Computed values

the reaction MoO(OH)I2* → MoOI2* + OH* on Mo(111) / optB88-vdW//rev-vdW-DF2 (remark: this method puts whole depositions too far uphill; a bond is so stretched that an adsorbate may be little more than its pieces) / ΔE of reaction with adsorbates at infinite separation: 0.09 eV
additional F atom in a-Mo2C, in one cell, at the highest saddle of the easiest endless path, with nearby atoms Mo 2.04, Mo 2.06, Mo 2.24, Mo 2.36, Mo 2.49 Å away / r2SCAN (remark: a learned potential made the glass) / imaginary vibrational frequency of F in the fixed host (lowest of three modes): 126 cm⁻¹ / second-highest of the three vibrational frequencies of F in the frozen host: 371 cm^-1 / highest of the three F vibrational frequencies with host atoms fixed: 593 cm^-1
a-InGaZnO (In:Ga:Zn = 4:2:3), O atom (bonded to 1 In, 1 Ga and 1 Zn; 3.68 Å from the defect) at interstitial H (charge -1; as a hydroxyl; nearest metals In at 2.3 Å, Zn at 2.5 Å, In at 2.6 Å, Zn at 2.8 Å and In at 2.9 Å) / LAK on r²SCAN geometries (remark: such values missed their lab check; a learned potential made the glass; metals trap two of the electrons, and in HSE06 such forms are almost never as stable as charge +1; includes a lasting rearrangement of the glass) / oxygen-17 quadrupolar coupling C_Q: 5.04 MHz
Co/Si-terminated CoSi(100) slab with Zn substituted for one of its top-layer Si atoms / r²SCAN+rVV10 on rescaled rev-vdW-DF2 geometries (remark: the same calculation in rev-vdW-DF2 missed its lab check on pure metals; the slab may have a lower magnetic state) / segregation energy E_seg with respect to the same type of site at a depth of 4.4 Å (negative if this site is favoured): -0.17 eV
the gas-phase reaction Zn(acac)2(py) → Zn(acac)2 + pyridine, acac: acetylacetonato, py: pyridine / ωB97M(2)//PBE0-D3(BJ) (remark: not checked against measurements) / DH_298 (bond dissociation enthalpy): 46.4 kJ/mol
free-standing ZrO2 slab (parent phase: polar orthorhombic Pca21, orientation: (101), cation layers: 8), polar direction c, strained +3% along both in-plane directions, no surface passivation / PBEsol on r²SCAN+rVV10 geometries (remark: not checked against measurements) / ΔE_bulk of the parent crystal at the same strain vs. the strain-free m-phase (P21/c): 120.7 meV per cation
proton dissociation step [In(H2O)6]^3+ <=> [In(OH)(H2O)5]^2+ + H^+ in water / LC-ωPBE-D3(BJ)/SMD//B3LYP-D4 with no outer waters and a literature proton hydration energy (remark: the same calculation in ωB97M-V/SMD missed its lab check; the method's mean absolute error on like measurements is 4.1 log units) / dissociation constant (pKa, 25 °C): 0.7
wurtzite cadmium(II) sulfide (P63mc, no. 186), substitutional molybdenum impurity at the cadmium site (Mo_Cd) / HSE06 / zero-phonon transition energy for hole capture by the q = +1 defect: 1.31 eV / Franck–Condon shift for hole capture at charge +1: 0.56 eV / mean energy of the phonons coupled to hole capture by a centre of charge +1: 34 meV / Huang–Rhys factor (lower bound) for hole capture in the +1 charge state: 16.3 / classical hole capture barrier from the configuration coordinate diagram (initial charge +1): 0.25 eV / E_em (radiative h⁺ capture, initial charge +1): 0.75 eV